DFT results

When Mg on Ga's site next to Si on Ga's site in β-Ga2O3 (space group C2/m) (in its lowest form at each charge) is calculated with DFT-HSE06 (remark: the supercell may bias an open shell's anisotropy; not checked against measurements), the minimum principal component of the elastic dipole tensor, charge state +1, Fermi level at the valence band maximum (positive for expansion) is -3.2 eV, the intermediate principal value of the force dipole tensor (elastic dipole, positive for dilation of the crystal) in the +1 charge state, E_F at the valence band top is -1.0 eV and the largest principal value of the elastic dipole tensor in charge state +1 with the Fermi level at the VBM (positive for lattice expansion) is 1.9 eV.
When a pair made of a S dopant on an O site and a Si dopant on a Hf site (S_O–Si_Hf) in monoclinic HfO2 (charge -1, spin 1/2, on the O site with 4 Hf at a mean 2.20 Å, about C1 symmetry, nucleus: O with 3 Hf at 2.08 to 2.15 Å, 2.72 Å from the atom with the most spin) is calculated with PBEsol on HSE06 geometries (remark: this charge is never the stable one), the ¹⁷O Fermi contact term is -28.4 MHz, the A_dip(¹⁷O) (A∥ = A_iso + 2A_dip) is -2.40 MHz, the nuclear quadrupole coupling constant of ¹⁷O is 0.73 MHz and the spin density integrated over the atom's Voronoi cell is 0.037 electrons.
When S on O's site in rutile SnO2 (space group P42/mnm) (neutral, 1e20 defects/cm³, averaged over directions) is calculated with HSE06 (partly with r2SCAN force constants) + T-matrix and Boltzmann transport (remark: the same calculation in r2SCAN missed its lab check), the κ_lat(200 K) is 55.6 W/(m·K), the κ_lat(400 K) is 27.6 W/(m·K) and the κ_lat(600 K) is 18.4 W/(m·K).
We ran HSE06 on r2SCAN geometries on an O atom (bonded to 1 In and 2 Ga at 1.82 to 2.19 Å) in amorphous In-Ga oxide (In:Ga = 1:5) (defect-free, quenched sample 4) (remark: such values missed their lab check; a learned potential made the glass) and found that its ¹⁷O NMR quadrupolar coupling parameter C_Q is 6.05 MHz.